{"formula": "HfZrSi2O8", "sg": "I-4m2, no. 119", "case": "B atom occupying a Si lattice site (BSi) (site 2 of 2), x_B = 25%", "xc": "LAK", "total magnetic moment per cell [Bohr magnetons]": 1, "maximum local spin moment [Bohr magnetons]": 0.209}
{"formula": "NaCrSe2", "sg": "R-3m, no. 166", "case": "Ca atom occupying a Na lattice site (CaNa), 1/7 substitution", "xc": "LDA", "remark": "doubtful: the moment doesn't fit the electron count, so bands are partly filled on this k-mesh", "total magnetic moment per cell [Bohr magnetons]": 20.89, "maximum local spin moment [Bohr magnetons]": 2.759}
{"formula": "Ga6SeS5", "case": "Cd substituting for Ga (site 3 of 6) in a sheet, 1 in 18", "xc": "LDA", "remark": "doubtful", "total magnetic moment per cell [Bohr magnetons]": 0.500, "maximum local spin moment [Bohr magnetons]": 0.049}
{"formula": "Ga5Al2As7", "sg": "Cm, no. 8", "case": "neutral native As interstitial (As_i), supercell of 42 atoms", "xc": "LDA", "remark": "doubtful", "total magnetic moment per cell [Bohr magnetons]": 0.333, "maximum local spin moment [Bohr magnetons]": 0.110}
{"formula": "MgZn3O4", "sg": "P-43m, no. 215", "case": "Cu atom occupying a Zn lattice site (CuZn), x_Cu = 16.7%", "xc": "PBE+D3(BJ)+U", "total magnetic moment per cell [Bohr magnetons]": 1, "maximum local spin moment [Bohr magnetons]": 0.814}
{"formula": "TiNiGe", "sg": "Pnma, no. 62", "case": "neutral H interstitial (H_i), supercell of 24 atoms", "xc": "SCAN", "remark": "doubtful: the moment doesn't fit the electron count, so bands are partly filled on this k-mesh", "total magnetic moment per cell [Bohr magnetons]": 0.547, "maximum local spin moment [Bohr magnetons]": 0.068}
{"formula": "ZnAl2Se4", "sg": "I-4", "case": "neutral Zn vacancy, 35-atom cell", "xc": "r2SCAN", "total magnetic moment per cell [Bohr magnetons]": 2, "maximum local spin moment [Bohr magnetons]": 0.202}
{"formula": "SnPtSe4", "sg": "Imma, no. 74", "case": "Fe atom occupying a Pt lattice site (FePt), 1/4 substitution", "xc": "r2SCAN", "total magnetic moment per cell [Bohr magnetons]": 1.996, "maximum local spin moment [Bohr magnetons]": 2.189}